Calculated properties

crystal	space group	method	result
Cs3Pb2NpS6	#12	r²SCAN+rVV10 shifted to the HSE06 gap	long-wavelength refractive index 2.49; optical dielectric constant 6.21; refractive index at 589 nm 2.79; long-wavelength birefringence 0.248; double refraction for 589 nm light 0.503; threshold energy for direct absorption of 1 per micrometer 1.64 eV
Sr3AsN	#11	r²SCAN+rVV10 shifted to the HSE06 gap	long-wavelength refractive index 2.43; optical dielectric constant 5.91; refractive index at 589 nm 2.88; long-wavelength birefringence 0.128; double refraction for 589 nm light 0.358; threshold energy for direct absorption of 1 per micrometer 1.52 eV
LiPaI6	#5	r²SCAN+rVV10 shifted to the HSE06 gap	long-wavelength refractive index 2.19; optical dielectric constant 4.78; refractive index at 589 nm 2.38; long-wavelength birefringence 0.025; double refraction for 589 nm light 0.041; threshold energy for direct absorption of 1 per micrometer 2.69 eV
NaAg2AlF6	#148	r²SCAN shifted to the HSE06 gap	long-wavelength refractive index 1.54; optical dielectric constant 2.37; refractive index at 589 nm 1.55; long-wavelength birefringence 0.004; double refraction for 589 nm light 0.005; Abbe's number 67
BaAg2Pa2S7	#139	r²SCAN+rVV10 shifted to the HSE06 gap	long-wavelength refractive index 2.96; optical dielectric constant 8.76; refractive index at 589 nm 3.68; long-wavelength birefringence 0.029; double refraction for 589 nm light 0.417; threshold energy for direct absorption of 1 per micrometer 1.36 eV
KEuCuH4	#11	r²SCAN shifted to the HSE06 gap	long-wavelength refractive index 2.01; optical dielectric constant 4.03; refractive index at 589 nm 2.28; long-wavelength birefringence 0.150; double refraction for 589 nm light 0.339; threshold energy for direct absorption of 1 per micrometer 2.24 eV
NaTlGa2Te4	#97	r²SCAN+rVV10 shifted to the HSE06 gap	long-wavelength refractive index 3.17; optical dielectric constant 10.0; refractive index at 589 nm 3.91; long-wavelength birefringence 0.209; double refraction for 589 nm light 0.254; threshold energy for direct absorption of 1 per micrometer 1.76 eV
Er2SiAt2	#164	r²SCAN+rVV10 shifted to the HSE06 gap	long-wavelength refractive index 3.47; optical dielectric constant 12.1; refractive index at 589 nm 2.36; long-wavelength birefringence 0.849; double refraction for 589 nm light 1.313; threshold energy for direct absorption of 1 per micrometer 0.92 eV
AcTcO4Br	#12	r²SCAN shifted to the HSE06 gap	long-wavelength refractive index 1.95; optical dielectric constant 3.82; refractive index at 589 nm 1.99; long-wavelength birefringence 0.157; double refraction for 589 nm light 0.178; threshold energy for direct absorption of 1 per micrometer 1.93 eV
RbNaBeCl4	#11	r²SCAN+rVV10 shifted to the HSE06 gap	long-wavelength refractive index 1.63; optical dielectric constant 2.65; refractive index at 589 nm 1.65; long-wavelength birefringence 0.009; double refraction for 589 nm light 0.009; Abbe's number 54
Cs3Pb2(CO3)3I	#12	r²SCAN shifted to the HSE06 gap with spin–orbit coupling	long-wavelength refractive index 1.78; optical dielectric constant 3.17; refractive index at 589 nm 1.83; long-wavelength birefringence 0.087; double refraction for 589 nm light 0.119; Abbe's number 22
W3Te2Se4	#156	r²SCAN shifted to the HSE06 gap with spin–orbit coupling	long-wavelength refractive index 3.57; optical dielectric constant 12.7; refractive index at 589 nm 4.19; long-wavelength birefringence 0.793; double refraction for 589 nm light 1.230; threshold energy for direct absorption of 1 per micrometer 1.38 eV
RbPuF5	C2/c	r²SCAN shifted to the HSE06 gap	long-wavelength refractive index 1.40; optical dielectric constant 1.95; refractive index at 589 nm 1.41; long-wavelength birefringence 0.049; double refraction for 589 nm light 0.049; Abbe's number 61
PaSnBr6	#12	r²SCAN+rVV10 shifted to the HSE06 gap	long-wavelength refractive index 1.96; optical dielectric constant 3.83; refractive index at 589 nm 2.01; long-wavelength birefringence 0.107; double refraction for 589 nm light 0.123; Abbe's number 25
CH4N8O4	Pc	r²SCAN+rVV10 shifted to the HSE06 gap	long-wavelength refractive index 1.75; optical dielectric constant 3.06; refractive index at 589 nm 1.79; long-wavelength birefringence 0.162; double refraction for 589 nm light 0.166; Abbe's number 23
YCrI6	#5	r²SCAN+U+rVV10 shifted to the HSE06 gap	long-wavelength refractive index 2.27; optical dielectric constant 5.15; refractive index at 589 nm 2.74; long-wavelength birefringence 0.063; double refraction for 589 nm light 0.156; threshold energy for direct absorption of 1 per micrometer 2.13 eV